DFT results

rhombohedral Zn$_{3}$MnFe$_{8}$O$_{16}$ [R3m, rhombohedral] by r²SCAN+U → maximum longitudinal piezoelectric stress coefficient 0.08 C m⁻², maximum longitudinal piezoelectric strain coefficient 0.4 pC/N, max. piezoelectric shear coefficient d$_{shear}$ 0.6 pC/N, hydrostatic piezoelectric coefficient d$_{h}$ 0.1 pC/N, lowest principal piezoelectric d coefficient (E ∥ polar axis) -0.2 pC/N, highest e$_{31}$,f of a substrate-clamped film 0.05 C m⁻²